Computed values

Q: What does DFT-r2SCAN give for In5N2PAs2 in Cm?
A: The In-site bond distance averaged over the first neighbor shell is 2.348 angstrom.

Q: What does r2SCAN+D3(BJ) give for In2Se2S in Cm?
A: The In-site bond distance averaged over the first neighbor shell is 2.661 angstrom.